| Formula | Symmetry | System | Method | Volume [A^3/atom] |
|---|---|---|---|---|
| TiPtGe (titanium platinum germanide) | P4/nmm | - | r²SCAN | 18.5 |
| Ti3Mo5 | P4/mmm | -2.4% biaxial strain in the (110) plane | PBEsol | 15.0 |